Q: What does SCAN give for cubic intermetallic MnCo2 [Fd-3m] (constrained to the TiCo2 lattice)?
A: The D(E) averaged from about 0.2 eV below to about 0.2 eV above EF is 0.870 states/eV per atom, the spin polarization around the Fermi energy is -67.80 % and the largest on-site spin moment is 3.733 μ_B.